trigonal Al2GaC (P-3m1)
functional: G0W0 from r2SCAN
lifetime of electrons at 2 eV by G0W0: 11.7 fs
inelastic mean free path of electrons at 2 eV by G0W0: 9.6 nm
inelastic mean free path of electrons at 5 eV by G0W0: 2.3 nm
lifetime of holes at 2 eV by G0W0: 14.4 fs
inelastic mean free path of holes at 2 eV by G0W0: 8.8 nm

trigonal SnIn2 (P-3m1)
functional: G0W0 from r2SCAN
lifetime of electrons at 2 eV by G0W0: 10.3 fs
inelastic mean free path of electrons at 2 eV by G0W0: 15.3 nm
inelastic mean free path of electrons at 5 eV by G0W0: 3.1 nm
lifetime of holes at 2 eV by G0W0: 12.7 fs
inelastic mean free path of holes at 2 eV by G0W0: 15.2 nm

cubic Zr3YN4 (Pm-3m)
functional: G0W0 from r2SCAN
lifetime of electrons at 2 eV by G0W0: 5.5 fs
inelastic mean free path of electrons at 2 eV by G0W0: 3.4 nm
inelastic mean free path of electrons at 5 eV by G0W0: 1.1 nm
lifetime of holes at 2 eV by G0W0: 6.3 fs
inelastic mean free path of holes at 2 eV by G0W0: 5.0 nm

ScAg3 (I4/mmm)
functional: G0W0 from r2SCAN
lifetime of electrons at 2 eV by G0W0: 3.2 fs
inelastic mean free path of electrons at 2 eV by G0W0: 0.7 nm
inelastic mean free path of electrons at 5 eV by G0W0: 0.4 nm
lifetime of holes at 2 eV by G0W0: 5.0 fs
inelastic mean free path of holes at 2 eV by G0W0: 4.3 nm

cubic HgPtSb (F-43m)
functional: G0W0 from r2SCAN
lifetime of electrons at 2 eV by G0W0: 12.7 fs
inelastic mean free path of electrons at 2 eV by G0W0: 10.6 nm
inelastic mean free path of electrons at 5 eV by G0W0: 2.0 nm
lifetime of holes at 2 eV by G0W0: 9.2 fs
inelastic mean free path of holes at 2 eV by G0W0: 5.2 nm

inverse perovskite InTi3N, start: r²SCAN
functional: G0W0 from r2SCAN
lifetime of electrons at 2 eV by G0W0: 2.6 fs
inelastic mean free path of electrons at 2 eV by G0W0: 0.4 nm
lifetime of holes at 2 eV by G0W0: 5.0 fs
inelastic mean free path of holes at 2 eV by G0W0: 0.9 nm
inelastic mean free path of electrons at 5 eV by G0W0: 0.4 nm

FeB-type zirconium monogermanide
functional: G0W0 from r2SCAN
lifetime of electrons at 2 eV by G0W0: 10.8 fs
inelastic mean free path of electrons at 2 eV by G0W0: 4.9 nm
inelastic mean free path of electrons at 5 eV by G0W0: 0.7 nm
lifetime of holes at 2 eV by G0W0: 11.0 fs
inelastic mean free path of holes at 2 eV by G0W0: 3.4 nm

orthorhombic PtSi2 (Pnnm)
functional: G0W0 from r2SCAN
lifetime of electrons at 2 eV by G0W0: 9.4 fs
inelastic mean free path of electrons at 2 eV by G0W0: 6.3 nm
inelastic mean free path of electrons at 5 eV by G0W0: 2.8 nm
lifetime of holes at 2 eV by G0W0: 5.8 fs
inelastic mean free path of holes at 2 eV by G0W0: 3.1 nm

hexagonal Y2SrTe3 (P63/mmc), start: r²SCAN
functional: G0W0 from r2SCAN
lifetime of electrons at 2 eV by G0W0: 3.1 fs
inelastic mean free path of electrons at 2 eV by G0W0: 0.8 nm
inelastic mean free path of electrons at 5 eV by G0W0: 0.4 nm

rhombohedral Sc2SbTe (R-3m)
functional: G0W0 from r2SCAN
lifetime of electrons at 2 eV by G0W0: 1.7 fs
inelastic mean free path of electrons at 2 eV by G0W0: 0.5 nm
inelastic mean free path of electrons at 5 eV by G0W0: 0.8 nm
lifetime of holes at 2 eV by G0W0: 11.6 fs
inelastic mean free path of holes at 2 eV by G0W0: 4.9 nm

PdGe2 (Fm-3m)
functional: G0W0 from r2SCAN
lifetime of electrons at 2 eV by G0W0: 8.1 fs
inelastic mean free path of electrons at 2 eV by G0W0: 7.3 nm
inelastic mean free path of electrons at 5 eV by G0W0: 2.9 nm
lifetime of holes at 2 eV by G0W0: 11.9 fs
inelastic mean free path of holes at 2 eV by G0W0: 8.7 nm

ScHfTe3 (R-3)
functional: G0W0 from r2SCAN
lifetime of electrons at 2 eV by G0W0: 2.2 fs
inelastic mean free path of electrons at 2 eV by G0W0: 0.3 nm
inelastic mean free path of electrons at 5 eV by G0W0: 0.8 nm
lifetime of holes at 2 eV by G0W0: 7.7 fs
inelastic mean free path of holes at 2 eV by G0W0: 2.9 nm

monoclinic ordered Zr0.5Ti0.5Te2 (P2/m)
functional: G0W0 from r2SCAN
lifetime of electrons at 2 eV by G0W0: 3.5 fs
inelastic mean free path of electrons at 2 eV by G0W0: 0.6 nm
inelastic mean free path of electrons at 5 eV by G0W0: 1.3 nm
lifetime of holes at 2 eV by G0W0: 7.0 fs
inelastic mean free path of holes at 2 eV by G0W0: 2.5 nm

ThBeB3 (P4/mbm), start: r²SCAN
functional: G0W0 from r2SCAN
lifetime of electrons at 2 eV by G0W0: 10.7 fs
inelastic mean free path of electrons at 2 eV by G0W0: 3.4 nm
lifetime of holes at 2 eV by G0W0: 5.9 fs
inelastic mean free path of holes at 2 eV by G0W0: 2.1 nm
inelastic mean free path of electrons at 5 eV by G0W0: 0.6 nm

orthorhombic Mg2SbN (Cmcm)
functional: G0W0 from r2SCAN
lifetime of electrons at 2 eV by G0W0: 6.6 fs
inelastic mean free path of electrons at 2 eV by G0W0: 5.0 nm
inelastic mean free path of electrons at 5 eV by G0W0: 1.4 nm
lifetime of holes at 2 eV by G0W0: 7.9 fs
inelastic mean free path of holes at 2 eV by G0W0: 3.1 nm

orthorhombic TaSnS3 (Pnma), start: r²SCAN
functional: G0W0 from r2SCAN
lifetime of electrons at 2 eV by G0W0: 2.9 fs
inelastic mean free path of electrons at 2 eV by G0W0: 0.5 nm
lifetime of holes at 2 eV by G0W0: 5.3 fs
inelastic mean free path of holes at 2 eV by G0W0: 1.5 nm
inelastic mean free path of electrons at 5 eV by G0W0: 0.4 nm

tetragonal Ga8PdSc2 (P4/mmm), start: r²SCAN
functional: G0W0 from r2SCAN
lifetime of electrons at 2 eV by G0W0: 12.0 fs
inelastic mean free path of electrons at 2 eV by G0W0: 4.1 nm
lifetime of holes at 2 eV by G0W0: 11.2 fs
inelastic mean free path of holes at 2 eV by G0W0: 7.5 nm
inelastic mean free path of electrons at 5 eV by G0W0: 1.0 nm

PbBi3 (Im-3m)
functional: G0W0 from r2SCAN
lifetime of electrons at 2 eV by G0W0: 10.7 fs
inelastic mean free path of electrons at 2 eV by G0W0: 16.8 nm
inelastic mean free path of electrons at 5 eV by G0W0: 2.8 nm
lifetime of holes at 2 eV by G0W0: 5.3 fs
inelastic mean free path of holes at 2 eV by G0W0: 5.7 nm

LiCa4Tl3 (R-3m)
functional: G0W0 from r2SCAN
lifetime of electrons at 2 eV by G0W0: 7.3 fs
inelastic mean free path of electrons at 2 eV by G0W0: 2.2 nm
inelastic mean free path of electrons at 5 eV by G0W0: 0.4 nm
lifetime of holes at 2 eV by G0W0: 2.4 fs
inelastic mean free path of holes at 2 eV by G0W0: 1.0 nm

rhombohedral TaMgC2 (R-3m)
functional: G0W0 from r2SCAN
lifetime of electrons at 2 eV by G0W0: 11.5 fs
inelastic mean free path of electrons at 2 eV by G0W0: 6.6 nm
inelastic mean free path of electrons at 5 eV by G0W0: 1.4 nm
lifetime of holes at 2 eV by G0W0: 2.8 fs
inelastic mean free path of holes at 2 eV by G0W0: 1.2 nm

rhombohedral Zr2S3 (R-3), start: r²SCAN
functional: G0W0 from r2SCAN
lifetime of electrons at 2 eV by G0W0: 2.4 fs
inelastic mean free path of electrons at 2 eV by G0W0: 0.8 nm
lifetime of holes at 2 eV by G0W0: 15.9 fs
inelastic mean free path of holes at 2 eV by G0W0: 4.4 nm
inelastic mean free path of electrons at 5 eV by G0W0: 0.5 nm

cubic cobalt digermanide (Fm-3m)
functional: G0W0 from r2SCAN
lifetime of electrons at 2 eV by G0W0: 10.5 fs
inelastic mean free path of electrons at 2 eV by G0W0: 6.6 nm
inelastic mean free path of electrons at 5 eV by G0W0: 3.3 nm
lifetime of holes at 2 eV by G0W0: 3.0 fs
inelastic mean free path of holes at 2 eV by G0W0: 1.2 nm

monoclinic Po2Te3 (C2/m)
functional: G0W0 from r2SCAN
lifetime of electrons at 2 eV by G0W0: 6.7 fs
inelastic mean free path of electrons at 2 eV by G0W0: 5.9 nm
inelastic mean free path of electrons at 5 eV by G0W0: 5.3 nm
lifetime of holes at 2 eV by G0W0: 6.5 fs
inelastic mean free path of holes at 2 eV by G0W0: 6.9 nm

cubic Ga4GeAs3 (P-43m), start: r²SCAN
functional: G0W0 from r2SCAN
lifetime of electrons at 2 eV by G0W0: 29.6 fs
inelastic mean free path of electrons at 2 eV by G0W0: 16.7 nm
lifetime of holes at 2 eV by G0W0: 2.7 fs
inelastic mean free path of holes at 2 eV by G0W0: 1.3 nm
inelastic mean free path of electrons at 5 eV by G0W0: 2.1 nm